Calculated properties

Calculations on orthorhombic BFeNi(010) surface (Ima2) (7.5 Å film) with LDA (remark: doubtful: it includes the strain energy of another functional's geometry) yield a γ_surf of 3.78 J/m^2. With PBEsol, we obtain for a (110)-oriented surface of roquesite (CuInS2) (5.8 Å film) a γ_surf of 0.50 J/m^2. With PBE+D3(BJ), we obtain for the (11-20) surface of rhombohedral LaAlO3 (R-3c) (10.7 Å film) (remark: doubtful: it includes the strain energy of another functional's geometry) a γ_surf of 1.68 J/m^2. With PBE, we obtain for the (111) surface of bcc Fe (Im-3m) (5.6 Å film) (remark: doubtful: it includes the strain energy of another functional's geometry) a γ_surf of 3.01 J/m^2. Experimentally, Fe (α (bcc), Im-3m) has a mean surface energy of 2.2 J/m².